DFT results

theta-Al2Cu (101) surface (space group I4/mcm), 3.8 Å film; vdW-DF-cx; E_vac − EF 4.32 eV
GaAlO3 (space group R3m), sheet, 1 layer; PBE0@PBE (remark: doubtful); ionization energy 7.76 eV
monoclinic MoS3SeW (space group Cm), neutral Se-site vacancy (VSe), 36-atom cell, from the pure elements; PBE+D3(BJ); E_form 2.68 eV
Al3PAs2 (space group I-4m2), neutral As vacancy, 54-atom cell; PBE (remark: doubtful: the moment doesn't fit the electron count, so bands are partly filled on this k-mesh); total spin moment per cell 0.555 μB; largest local spin magnetic moment μ_spin 0.026 μB
orthorhombic MoTe4W (space group Pmn21), sheet, 4 layers; PBE+D3(BJ); cleavage energy 0.60 J/m²
rhombohedral STe4Zn5 (space group R3m), substitutional Ga impurity at the Zn site (GaZn) (site 2 of 5), 1 in 20; r²SCAN; ΔE_sub 0.98 eV
Pd (space group Fm-3m), (111) surface, 4.5 Å film; PBE; nearest-neighbor distance averaged over all atoms 2.787 angstrom; film thickness measured between the outermost atomic centers 2.283 angstrom; closest atom–atom distance 2.787 angstrom
zinc-blende GaAs (space group F-43m), (110) surface, 4.0 Å film; WC; ionization energy 5.15 eV [experiment: ionisation energy = 5.5 eV (zinc blende, single crystal, (110) face, cleaved in UHV)]
cubic Ag3Zn (space group Pm-3m), neutral Ag-site vacancy (VAg), 32-atom cell; PBE; D(E) averaged from about 0.4 eV below to about 0.4 eV above EF 0.275 states/eV per atom
VSnSe4 (space group P2/m), sheet, 2 layers; PBE (remark: doubtful); largest local spin magnetic moment μ_spin 1.182 μB
HfZrO4 (space group Pc), (010) surface, 5.2 Å film; PBE0@PBE; ionization energy 8.92 eV
Na3SbS4 (space group I-43m), (001) surface, 17.8 Å film; PET-OMAD-S+D3(BJ) (machine-learned potential); surface energy σ 0.51 J/m²
rhombohedral CoNiSi4 (space group R-3m), neutral Ni antisite on the Co site (NiCo), 24-atom cell; PBEsol; average outward movement of the atoms coordinating the defect site 0.026 angstrom; maximum host-atom displacement Δr_max 0.026 angstrom
trigonal CdMgTe2 (space group P3m1), substitutional Sb impurity at the Mg site (SbMg), 1 in 9; HSEsol (remark: doubtful); total spin moment per cell 1 μB
trigonal AuCuSb2 (10-10) surface (space group P-3m1), 11.1 Å film; PBEsol (remark: doubtful); D(E) averaged from about 0.2 eV below to about 0.2 eV above EF 0.326 states/eV per atom
Hf2Ge3SiN8 (space group Pm); PBE; theoretical density 6.161 g/cm^3; nearest-neighbor distance averaged over all atoms 1.853 angstrom; a-axis lattice constant 8.256 angstrom; lattice constant b 3.183 angstrom; length of lattice vector c 8.276 angstrom; β angle of the conventional unit cell 117.6 °